Simulation summary

Calculations on ordered Ba0.5Sr0.5MnO3 (Fm-3m) with DFT (r2SCAN) (remark: not the ground state; doubtful) yield a DOS near EF (about ±0.2 eV) of 0.187 states/eV per atom and a spin polarization around the Fermi energy of -10.40 %. Calculations on PbHgS2 (P4/mmm) with DFT (PBEsol) yield a DOS near EF (about ±0.2 eV) of 0.227 states/eV per atom, an avg. Fermi velocity vF of 7.202 10⁵ m/s, a GH of 25.11 GPa, an E_VRH of 66.88 GPa, a C11 of 98.43 GPa and a C12 of 60.81 GPa.